1. NiTe (R3m), spin-orbit: if heavy: Ziman's formula (on r2SCAN's electron-phonon coupling, with PBEsol's spin-orbit correction) (1/ρ)(dρ/dT) of the phonon-limited resistivity at 300 K in r2SCAN with any SOC correction 0.356 % per K
2. LiMn3Ge2Te6 (R-3m), (0001) surface: r2SCAN E_surf 0.32 J/m^2
3. PdAu3S8 (P2/m): vdW-DF-cx mass per unit volume 6.85 g/cm^3, decomposition energy (negative if stable) 95 meV per atom, D(E_F) 0.41 per eV per atom
4. Sr7Ru3O13 (P4/mmm): r2SCAN formation energy per atom -2.40 eV per atom
5. CaY3Te3I2 (R3m): r2SCAN+rVV10 volume per atom 32.3 Å³/atom
6. FeTi2NbO8 (Amm2): r2SCAN+U volume per atom 10.8 Å³/atom
7. AlSb (Pm-3n): DD-r2SCANH with spin-orbit coupling theoretical band gap 1.34 eV [measured: AlSb (zincblende, F-43m): band gap = 1.63 eV]
8. Ca2InGa2Si3O12F (P21/m): r2SCAN mass per unit volume 4.29 g/cm^3, decomposition energy (negative if stable) 27 meV per atom, E_coh 5.74 eV per atom
9. Cu26OTe20 (Pm): r2SCAN volume per atom 20.7 Å³/atom
10. Cu4Si (P2_13): r2SCAN, for the best-conducting or the mean polarisation (remark: above a zero of ε1 at 0.23 eV that is too damped to count) ħω_p of the lowest plasmon (most conductive polarisation or polarisation average) 16.78 eV
11. ScZr2N3 (P6_3mc): r2SCAN mass per unit volume 6.30 g/cm^3, decomposition energy (negative if stable) 5 meV per atom, E_coh 7.01 eV per atom, D(E_F) 0.13 per eV per atom
12. MgIn2SnO6 (R3), temperature: 300, bands: hse06, carriers: electrons, doping: 19: AMSET (r2SCAN's bands fitted to HSE06's, with spin-orbit coupling) Seebeck coefficient calculated with AMSET at 300 K and an electron concentration of 10¹⁹ cm⁻³ -116 uV/K, peak n-type thermoelectric power factor S²σ at 300 K from AMSET 3.7 μW/(cm K²), (S²σ)_max along the best-performing axis (n-type, T = 300 K, AMSET) 3.8 μW/(cm K²), ratio of the maximum n-type power factor along the best axis to the worst-axis power factor at the same carrier concentration (AMSET, 300 K) 1.1, peak n-type ZT at 300 K with an assumed lattice thermal conductivity 0.10